[MS-PBEl] BaGa4Al3 [P4/mmm], Zn substituting for Al (8-fold site), 16.7% Zn (remark: doubtful: the k-mesh, or the interpolation on it, may be too coarse): density of states N(E) averaged over approximately E_F ± 0.4 eV = 0.250 states/eV per atom
[CHGNet 0.3.0 (machine-learned potential)] tetragonal KNaH2 [P4/mmm]: Voigt–Reuss–Hill shear modulus = 6.95 GPa, VRH Young's modulus = 18.22 GPa, energy relative to the composition-weighted average of KH and NaH in their Fm-3m forms = 37.69 meV per atom, Poisson's ratio ν_H in the Hill approximation = 0.311, v_L (polycrystal) = 4.246 km/s, isotropic aggregate V_S = 2.225 km/s